DFT results

Within rigid-ion Morse (force field), ScMg3AlO6 (R3m) is found to have a polycrystalline shear modulus in the Voigt-Reuss-Hill approximation of 50.84 GPa, a modulus of elasticity (Hill average) of 137.8 GPa, a C11 of 230.3 GPa, a C12 of 135.0 GPa, a C13 of 109.2 GPa and a C33 of 266.0 GPa. EuIrGe2 (R-3m) was studied in HSE06 (remark: doubtful: differences from other cells or methods may come from unequal k-meshes, smearings or other settings), where its polycrystalline shear modulus in the Voigt-Reuss-Hill approximation equals 34.94 GPa, its modulus of elasticity (Hill average) equals 92.46 GPa, its C11 equals 190.2 GPa, its C12 equals 103.2 GPa, its C13 equals 49.26 GPa and its C33 equals 88.88 GPa. Within PET-OMAD-S (machine-learned potential), K2PdH6 (Fm-3m) is found to have a polycrystalline shear modulus in the Voigt-Reuss-Hill approximation of 9.13 GPa, a modulus of elasticity (Hill average) of 23.08 GPa, a C11 of 28.22 GPa, a C12 of 10.34 GPa, a C44 of 9.26 GPa and a Poisson's ratio from the Hill-averaged bulk and shear moduli of 0.264. ZnCdHgO3 (P1) was studied in PBEsol, where its polycrystalline shear modulus in the Voigt-Reuss-Hill approximation equals 16.05 GPa, its modulus of elasticity (Hill average) equals 45.94 GPa, its highest Γ-point phonon frequency of the simulation cell equals 500.4 cm-1, its E_mix (ref. ZnCd2O3 and ZnHg2O3, both Cc) equals 0.689 meV atom⁻¹, its Poisson's ratio from the Hill-averaged bulk and shear moduli equals 0.431 and its longitudinal wave speed cL in a polycrystal equals 4.078 km/s. CdHg6S7 (R3m) was studied in PBEsol, where its polycrystalline shear modulus in the Voigt-Reuss-Hill approximation equals 15.88 GPa, its modulus of elasticity (Hill average) equals 43.80 GPa, its C11 equals 87.85 GPa, its C12 equals 49.84 GPa, its C13 equals 43.94 GPa and its C33 equals 93.00 GPa. Within SevenNet-l3i5 (machine-learned potential), Pb5CdS6 (P-3m1) is found to have a polycrystalline shear modulus in the Voigt-Reuss-Hill approximation of 20.38 GPa, a modulus of elasticity (Hill average) of 54.57 GPa, a C11 of 77.53 GPa, a C12 of 46.26 GPa, a C13 of 44.63 GPa and a C33 of 81.62 GPa. Within PET-OMat-S+D3(BJ) (machine-learned potential), Ga3AlAs3Sb (R3m) is found to have a polycrystalline shear modulus in the Voigt-Reuss-Hill approximation of 35.95 GPa, a modulus of elasticity (Hill average) of 90.34 GPa, a C11 of 116.3 GPa, a C12 of 37.81 GPa, a C13 of 30.48 GPa and a C33 of 126.6 GPa. Pb2Zn2Se3Te (Cm) was studied in PET-OMAD-S (machine-learned potential), where its polycrystalline shear modulus in the Voigt-Reuss-Hill approximation equals 13.81 GPa, its modulus of elasticity (Hill average) equals 36.94 GPa, its Poisson's ratio from the Hill-averaged bulk and shear moduli equals 0.337, its longitudinal wave speed cL in a polycrystal equals 2.892 km/s, its polycrystalline shear wave velocity equals 1.433 km/s and its θD from the mean sound velocity equals 157.6 K. Ga2O3 (R-3) was studied in PET-OMAD-S (machine-learned potential), where its polycrystalline shear modulus in the Voigt-Reuss-Hill approximation equals 81.96 GPa, its modulus of elasticity (Hill average) equals 211.8 GPa, its C11 equals 354.0 GPa, its C12 equals 140.8 GPa, its C13 equals 84.70 GPa and its C33 equals 241.9 GPa. As measured, Ga2O3 (β, C2/m) has a shear modulus of 88 GPa (298 K, Voigt average of measured single-crystal stiffnesses) and a Young's modulus of 261 GPa (single crystal, thin suspended crystal, nanomechanical resonator). TaIr3Al2 (P4/mmm) was studied in SevenNet-0 (machine-learned potential), where its polycrystalline shear modulus in the Voigt-Reuss-Hill approximation equals 51.68 GPa, its modulus of elasticity (Hill average) equals 145.1 GPa, its C11 equals 344.3 GPa, its C12 equals 226.4 GPa, its C13 equals 236.3 GPa and its C33 equals 247.2 GPa. Within PET-OMat-S (machine-learned potential), Li2MgI4 (C2/m) is found to have a polycrystalline shear modulus in the Voigt-Reuss-Hill approximation of 6.88 GPa, a modulus of elasticity (Hill average) of 17.63 GPa, a Poisson's ratio from the Hill-averaged bulk and shear moduli of 0.281, a longitudinal wave speed cL in a polycrystal of 2.445 km/s, a polycrystalline shear wave velocity of 1.350 km/s and a θD from the mean sound velocity of 137.9 K. Al5PSb4 (R3m) was studied in PET-OMAD-S+D3(BJ) (machine-learned potential), where its polycrystalline shear modulus in the Voigt-Reuss-Hill approximation equals 28.60 GPa, its modulus of elasticity (Hill average) equals 73.87 GPa, its C11 equals 101.3 GPa, its C12 equals 38.91 GPa, its C13 equals 34.49 GPa and its C33 equals 113.8 GPa.